{"compound": "TeSeO6", "space_group": "C2, #5", "method": "PBE+D3(BJ)", "average volume per atom [Å³ per atom]": 13.1}
{"compound": "tetrataenite (NiFe)", "system": "(110) face, film 10.5 angstroms in thickness", "method": "r2SCAN meta-GGA", "magnetic moment per atom [μB per atom]": 1.76}
{"compound": "FeB-type ZrSi", "system": "neutral vacancy on the Si sublattice (VSi), 32 atoms per supercell", "method": "r2SCAN meta-GGA", "DOS near EF (about ±0.4 eV) [states/eV per atom]": 0.417}
{"compound": "Ni3P2Cl2", "space_group": "C2/m, #12", "method": "DFT (PBE)", "a-axis length [Å]": 11.49, "lattice parameter b [Å]": 3.163, "c-axis lattice parameter [Å]": 6.433, "D_calc [g/cc]": 4.775, "mean NN distance [Å]": 2.304, "β angle of the conventional unit cell [deg]": 113.3}
{"compound": "SnGeS2Se2", "space_group": "C2/m, #12", "method": "PBEsol+D3(BJ)", "average volume per atom [Å³ per atom]": 21.3}
{"compound": "Cd3HgZnTe5", "space_group": "Cm, #8", "method": "DFT (PBE)", "remark": "doubtful: it includes the strain energy of another functional's geometry", "ΔEf [eV atom⁻¹]": -0.38}
{"compound": "TiVO4(010) surface", "space_group": "Cmmm, #65", "system": "film 9.9 angstroms in thickness", "method": "vdW-DF2", "DOS near EF (about ±0.2 eV) [states/eV per atom]": 0.333, "spin polarisation near the Fermi level [%]": 99.99, "maximum site-projected spin moment [Bohr magnetons]": 1.359}
{"compound": "zinc-blende AlP", "space_group": "F-43m, #216", "method": "PBE0", "calculated widest gap in the density of states around EF [eV]": 3.121, "calculated highest occupied to lowest unoccupied eigenvalue gap [eV]": 3.121, "lab value": "band gap = 2.45 eV (zincblende, 298 K, indirect)"}